Q: What does PBEsol give for TaKP2 [I-42d] (remark: doubtful)?
A: The mean electronic relative permittivity is 13.39 and the long-wavelength refractive index (mean over directions) is 3.660.

Q: What does r2SCAN give for BeNa2GeSe3S [P1]?
A: The mean electronic relative permittivity is 5.048 and the long-wavelength refractive index (mean over directions) is 2.247.

Task: estimate the r2SCAN result for Ca2MgAsSb [Cmc21] (at 6 GPa) (remark: doubtful).
Answer: mean electronic relative permittivity 8.806 and long-wavelength refractive index (mean over directions) 2.967

Task: estimate the r2SCAN result for RbK3SeSO6 [P3m1].
Answer: mean electronic relative permittivity 2.468, long-wavelength refractive index (mean over directions) 1.571 and birefringence (extraordinary less ordinary index) -0.044

Task: estimate the PBEsol result for AgLi2PS4 [I-42m].
Answer: mean electronic relative permittivity 5.619, long-wavelength refractive index (mean over directions) 2.370 and birefringence (extraordinary less ordinary index) -0.231

Task: estimate the PBEsol result for KRbCdFCl3 [Imm2].
Answer: mean electronic relative permittivity 2.766 and long-wavelength refractive index (mean over directions) 1.663

Q: What does AM05 give for SnMg2SiN4 [I-42m] (at p = 4 GPa)?
A: The mean electronic relative permittivity is 5.192, the long-wavelength refractive index (mean over directions) is 2.279 and the birefringence (extraordinary less ordinary index) is -0.178.

Q: What does PBEsol give for Y2ScInN4 [Pmmm] (remark: doubtful)?
A: The mean electronic relative permittivity is 10.65 and the long-wavelength refractive index (mean over directions) is 3.264.

Task: estimate the r2SCAN+D4 result for Zn4MgSe5 [I-4].
Answer: mean electronic relative permittivity 5.881, long-wavelength refractive index (mean over directions) 2.425 and birefringence (extraordinary less ordinary index) -0.001

Q: What does r2SCAN+D3(BJ)-ATM give for Cs2GaCl5 [I4mm]?
A: The mean electronic relative permittivity is 2.533, the long-wavelength refractive index (mean over directions) is 1.592 and the birefringence (extraordinary less ordinary index) is -0.035.

Task: estimate the r2SCAN+D3(BJ)-ATM result for GeSe2 [I-42d] ((110) plane strained biaxially by +3%).
Answer: mean electronic relative permittivity 6.411 and long-wavelength refractive index (mean over directions) 2.532
In the lab, unstrained GeSe2 (phase not stated) shows a refractive index of 2.65 (at 589 nm, least principal value).

Task: estimate the r2SCAN result for La3K3S3Te2Se [Cm].
Answer: mean electronic relative permittivity 4.924 and long-wavelength refractive index (mean over directions) 2.219